K<sub>2</sub>Mn(SeO<sub>4</sub>)<sub>2</sub>·2H<sub>2</sub>O (#2) was studied in r2SCAN+U, where its total magnetic moment per atom equals 0.00 μB per atom.
Ce3 Rh3 Si2 (#62) was studied in DFT (r2SCAN), where its d<sub>NN</sub>(Rh–Si) equals 2.39 Å and its d<sub>NN</sub>(Ce–Rh) equals 2.81 Å.
Within DFT (r2SCAN), Al3 Pd1 Y1 (#11) is found to have a resistivity–mean free path product along the worst axis of 32.0 ×10⁻¹⁶ Ω m².
Cr1 Ir1 N1 V2 (#123) was studied in DFT (r2SCAN), where its mean Bader charge on vanadium atoms equals 1.29 e, its mean Bader charge on chromium atoms equals 0.98 e, its mean Bader charge on iridium atoms equals -1.81 e and its mean Bader charge on nitrogen atoms equals -1.76 e.
Within DFT (r2SCAN), Ag1 H3 K1 Rb1 (#11) is found to have a volume of 23.3 Å3/atom.
C<sub>4</sub>H<sub>8</sub>N<sub>10</sub>O<sub>4</sub> (#14) was studied in r2SCAN+rVV10, where its d<sub>NN</sub>(H–N) equals 1.01 Å, its d<sub>NN</sub>(C–O) equals 1.23 Å, its shortest N–N distance equals 1.27 Å and its d<sub>NN</sub>(C–N) equals 1.32 Å.
Within DFT (r2SCAN), Ni1 P4 W3 (#6) is found to have a formation enthalpy of -0.36 eV per atom.
Within DFT (r2SCAN), LaSc2Cu9 (P63/mmc) is found to have a Cu 3d orbital occupancy per atom of 9.7 and a DOS-weighted average of E − E<sub>F</sub> over occupied Cu 3d states of -3.22 eV.
Au1 Bi1 S1 Se1 (#160) was studied in r2SCAN+rVV10, where its principal component of the electric field gradient at the bismuth site equals 2.86 ×10²¹ V/m², its bismuth electric field gradient (EFG) asymmetry parameter equals 0.00, its abs(C<sub>Q</sub>) for Bi equals 29.2 MHz, its highest Bi NQR frequency equals 4.86 MHz, its principal component of the electric field gradient at the selenium site equals 8.92 ×10²¹ V/m² and its selenium electric field gradient (EFG) asymmetry parameter equals 0.00.
Within r2SCAN+U, NaInNpCl6 (P-31c) is found to have a volume of 32.2 Å3/atom.
Within DFT (r2SCAN), Fe3 Rh13 (#38) is found to have a formation enthalpy of -0.06 eV per atom.
Within DFT (r2SCAN), Ge2 Ir1 Mn2 Rh1 Ti2 (#115) is found to have a total magnetic moment per atom of 0.00 μB per atom.
Al8 Mg1 Pt6 (#148) was studied in DFT (r2SCAN), where its CIELAB lightness L* equals 69, its redness (a*) equals 3, its b* equals -6 and its CIELAB chroma C* equals 7.
Within hybrid DFT (HSE06), Br2 Hg1 V1 (#13) is found to have a theoretical smallest valence-to-conduction band separation at the same k-point of 2.96 eV and a theoretical band gap with SOC of 2.51 eV.
Ga2 Pt4 Y3 (#12) was studied in DFT (r2SCAN), where its unscreened Drude plasma energy equals 3.96 eV, its minimum Drude plasma frequency over polarization directions equals 2.84 eV, its energy of the lowest-lying plasmon equals 12.92 eV, its plasmonic figure of merit −ε′/ε″ at 633 nm equals 0.40, its solar absorptance α<sub>s</sub> (opaque) equals 40 % and its visible transmittance T<sub>vis</sub> at a film thickness of 10 nm equals 40 %.
Cu2 Se3 Te1 (#9) was studied in DFT (r2SCAN), where its theoretical SOC-corrected minimum direct gap equals 0.75 eV.